DFT results

Task: estimate the r²SCAN+SOC result for the TiNbVIr (110) surface (space group F4̄3m) (thickness t = 10.9 Å).
Answer: theoretical Eg 0.0 eV

Q: What does PBEsol+D3 give for Rb₃BAs₂ (space group C2/c)?
A: The theoretical Eg is 1.3 eV.

Q: What does HSEsol give for a film with its surfaces parallel to the (001) planes of PtCu₄ (ca. 7 Å thick)?
A: The theoretical Eg is 0.0 eV.

Q: What does HSE12s give for the NbMo₃ (110) surface (space group Fm3̄m) (thickness t = 6.7 Å)?
A: The theoretical Eg is 0.0 eV.

Q: What does r²SCAN+SOC give for CsKCd2Sb2 (space group P-3m1)?
A: The theoretical Eg is 0.3 eV.

Task: estimate the HISS result for the (100) surface of EuZn2Sn2 (space group P4/nmm) (6.8 Å film).
Answer: theoretical Eg 0.0 eV

Task: estimate the mBEEF result for the Hf₂Pt₂InSb (110) surface (space group I4̄2d) (thickness t = 6.7 Å).
Answer: theoretical Eg 0.0 eV

Q: What does rMS-RPBEl give for the AuInBi (112̄0) surface (space group P6₃mc) (thickness t = 9.0 Å)?
A: The theoretical Eg is 0.0 eV.

Task: estimate the HSE06+D3 result for a sheet of MgSnSi2O6 (space group R3) (2 layers).
Answer: theoretical Eg 3.5 eV

Task: estimate the PBEsol+D3 result for the (100) surface of MgLaAgSi2 (space group I-4m2) (4.2 Å film).
Answer: theoretical Eg 0.0 eV

Q: What does M06-SX give for SrCaIn2Al2Te8 (space group P422)?
A: The theoretical Eg is 1.6 eV.

Task: estimate the evGW0@r²SCAN result for GeTiO₄ (space group Pmmm).
Answer: theoretical Eg 3.7 eV

Q: What does HSEsol give for an ultrathin sheet of SbGaTe₃ (space group P2₁/m) (1-layer-thick film)?
A: The theoretical Eg is 0.7 eV.

Q: What does HSE give for GeCr₂VSeS₅ (space group P1)?
A: The theoretical Eg is 0.0 eV.

Task: estimate the HISS result for the TiCu₃ (0001) surface (space group P6₃/mmc) (thickness t = 8.3 Å).
Answer: theoretical Eg 0.0 eV

Q: What does HISS give for the Zr₄TiZn (100) surface (space group Cmmm) (thickness t = 10.8 Å)?
A: The theoretical Eg is 0.0 eV.

Q: What does HSE give for the BaV₂O₆ (010) surface (space group C2/m) (thickness t = 3.7 Å)?
A: The theoretical Eg is 4.3 eV.

Task: estimate the GW (G0W0@HSE06) result for Cd4S3Te (space group Cm).
Answer: theoretical Eg 0.9 eV

Q: What does GGA-PBEsol give for the IrCoAl₂ (110) surface (space group P4/mmm) (thickness t = 10.3 Å)?
A: The theoretical Eg is 0.0 eV.

Task: estimate the HSE12s result for MnFe3Ni (space group R3m).
Answer: theoretical Eg 0.0 eV

Task: estimate the HSE result for MgCd₂STe₂ (space group Cm).
Answer: theoretical Eg 1.9 eV

Q: What does HSE give for a (110) film of Zr2TaFe (about 9 Å thick, with Mn for the outermost Fe)?
A: The theoretical Eg is 0.0 eV.

Q: What does HSE12s give for an ultrathin sheet of HfSTe (space group P3m1) (2 layers thick)?
A: The theoretical Eg is 0.4 eV.

Task: estimate the HSE result for the Pt₄Cu₃Sn (100) surface (space group I4/mmm) (thickness t = 10.0 Å).
Answer: theoretical Eg 0.0 eV

Q: What does HISS give for the Al₁₂Si (001) surface (space group Im3̄) (thickness t = 11.4 Å)?
A: The theoretical Eg is 0.0 eV.

Task: estimate the HSEsol result for the (110) surface of RuCo4Al5 (space group P4/mmm) (8.1 Å film).
Answer: theoretical Eg 0.0 eV

Task: estimate the HSE result for Li2MgZrSe3S (space group Pm).
Answer: theoretical Eg 1.2 eV

Q: What does HSE06+D3(BJ) give for an ultrathin sheet of IrNiSe₄ (space group C2/m) (1-layer-thick film)?
A: The theoretical Eg is 0.0 eV.

Task: estimate the r²SCAN+SOC result for RhPtGe (space group F4̄3m).
Answer: theoretical Eg 0.0 eV

Q: What does HLE17 give for an ultrathin sheet of InSbSSe₂ (space group P3m1) (1-layer-thick film)?
A: The theoretical Eg is 1.4 eV.

Q: What does HSE give for the Sr₃Ga₄ (100) surface (space group Immm) (thickness t = 8.6 Å)?
A: The theoretical Eg is 0.0 eV.

Q: What does HSE give for the (110) surface of Fe4Pt3Ni (space group P4/mmm) (3.8 Å film)?
A: The theoretical Eg is 0.0 eV.